formula  space group  case  functional  mean outward shift of the defect site's first shell of neighbours [Å]  largest shift of a host atom [Å]
ordered Zr0.75Ti0.25N  Pm-3m  neutral N vacancy (next to 2 Ti and 4 Zr), 32 atoms per supercell  r²SCAN  0.052  0.100
CsCl-type SiRu  Pm-3m  neutral Ru vacancy, 32-atom cell  GGA-PBEsol  -0.117  0.117
BaPbZr2O6  Amm2  neutral O vacancy (3-fold site), 30-atom cell  GGA-PBEsol  0.004  0.343
Si2GeN4  P21/m  neutral N vacancy (site 2 of 4), 28-atom cell  DFT-LDA  -0.082  0.240
ordered W0.5Mo0.5Te2  P-6m2  neutral Mo-on-Te antisite (next to 3 Mo), 24 atoms per supercell  rev-vdW-DF2  -0.155  0.158
ordered In0.5Ga0.5P0.5As0.5  P3m1  neutral Ga-on-In antisite, 36 atoms per supercell  GGA-PBE  -0.135  0.144
Pt3SSe3Te2  P3m1  neutral Se-on-Te antisite (site 2 of 2), 36 atoms per supercell  PBE+D3(BJ)  -0.041  0.094
ordered GaAs0.5P0.5  P3m1  neutral As-on-P antisite (site 3 of 3), 36 atoms per supercell  GGA-PBEsol  0.064  0.065
Be4Se3S  P-43m  neutral S vacancy, 64-atom cell  r²SCAN  -0.079  0.079
Si5GeN8  Pm  neutral N vacancy (site 8 of 8), 28-atom cell  GGA-PBEsol  -0.044  0.050
OsPt4  R-3m  neutral Os vacancy, 35-atom cell  r²SCAN  -0.015  0.125
phase V sodium sulphate  -  neutral S vacancy, 28 atoms per supercell  GGA-PBE  -0.202  0.203
lithium fluoride  Fm-3m  neutral Li vacancy, 54 atoms per supercell  r²SCAN  0.094  0.098
ordered Hf0.5Zr0.5N  I4_1/amd  neutral N vacancy, 32 atoms per supercell  GGA-PBE  0.024  0.044
YLa5O9  P3m1  neutral La vacancy (site 2 of 5), 45 atoms per supercell  GGA-PBE  0.349  1.032
Zn2CaP2  P-1  neutral P vacancy, (10-10)-oriented, in-plane biaxial strain of +1.5%, supercell size 30 atoms  GGA-PBEsol  -0.148  0.295
ordered Hf0.25Zr0.5Ti0.25O2  P-42m  neutral Ti-on-Zr antisite, 24 atoms per supercell  GGA-PBE  -0.015  0.186
Cu2Mg3As2Te  P4/mmm  neutral Cu vacancy, 32 atoms per supercell  GGA-PBEsol  -0.037  0.333
fcc titanium  -  neutral lattice vacancy, 27 atoms per supercell  r²SCAN  0.063  0.063
ordered Hf0.5Ti0.5O2  P-42_1m  neutral Ti-on-Hf antisite, 24 atoms per supercell  GGA-PBE  -0.079  0.216
Si2CGe  P-4m2  neutral Si-on-Ge antisite, biaxially strained by -1% in the (001) plane (ordered-cell indices), supercell of 32 atoms  GGA-PBE  -0.037  0.037
Cu2La  P6/mmm  neutral Cu vacancy, 36 atoms per supercell  GGA-PBEsol  0.010  0.055
CsNC  Amm2  neutral C-on-N antisite, 36 atoms per supercell  GGA-PBEsol  0.113  0.113
Ga2TeS  P-6m2  neutral Ga-on-S antisite, under +1.5% of biaxial strain in the (0001) plane (on the ordered crystal's own axes), 32-atom cell  PBE+D3(BJ)  0.022  0.125
Ti2PbBaO6  Imm2  neutral Ti vacancy, 30 atoms per supercell  GGA-PBE  0.278  0.977
PdPt3Si4  Pm  neutral Si vacancy (site 2 of 4), 32 atoms per supercell  GGA-PBE  0.003  0.106
ordered Hf0.2Ti0.8N  C2/m  neutral Ti vacancy (site 1 of 2), 30 atoms per supercell  GGA-PBE  0.077  0.143
ordered Ga0.25In0.75N  P-43m  neutral Ga vacancy, 32 atoms per supercell  GGA-PBE  0.425  0.425
TiIrO4  Cmmm  neutral O vacancy (next to 1 Ir and 2 Ti), 24-atom cell  GGA-PBEsol  -0.041  0.512
WMo3N4  P-6m2  neutral N vacancy (next to 3 Mo and 3 W), 32-atom cell  GGA-PBE  -0.017  0.034
Ga2Sc2YN5  R-3m  neutral N vacancy (next to 3 Ga and 3 Sc), 30 atoms per supercell  GGA-PBEsol  0.074  0.089
Sn2Si4C5Ge  P3m1  neutral Sn vacancy (site 2 of 2), 36-atom cell  r²SCAN  0.093  0.557